First-principles data

crystal; system; functional; remark; mean length of the bonds involved in the stretch [Å]
α-cristobalite SiO2(101) with 4.9 single silanols per nm²; "band of the O-H stretch of hydrogen-bonded OH bonded to Si (the 3rd highest in wavenumber of 3 such; one mode per cell) at the reacting site after the step O-H* + Si(nPr)(OMe)3 → O-Si(nPr)(OMe)2* + MeOH, 1.6 nm² cell"; rev-vdW-DF2; the product may have lower forms; 0.998